Simulation summary

| Formula | Space group | System | Functional | Result |
|---|---|---|---|---|
| Ga₂OF₄ | P2₁/c | temperature: 300 | HSE | largest eigenvalue of the κ_l tensor at 300 K (HSE06 + BTE) 4.83 W/m·K; HSE06-BTE average κ_lat at 300 K with no isotope scattering 3.81 W/m·K; HSE06-BTE ratio of four-phonon to total scattering for heat-conducting modes at T = 300 K 12.0 %; phonon MFP at 50% of cumulative κ_L at 300 K from the HSE06 Boltzmann transport equation 20.3 nm; aa component of the lattice thermal conductivity tensor at 300 K (phonon Boltzmann equation, DFT-HSE06) 2.67 W/m·K; lattice thermal conductivity along the b axis at 300 K from the Boltzmann transport equation with HSE06 4.04 W/m·K |
| TaSi₂P₄ | R3m | (001) surface | r²SCAN+rVV10 | specific surface energy 0.2 J m-2 |
| CsCuZrSe3 | Cmcm | - | r²SCAN+rVV10 | theoretical band-gap energy 0.5 eV |
| TlLaIn₄I₄Br₄ | I-4 | - | r²SCAN | theoretical direct band gap 2.53 eV |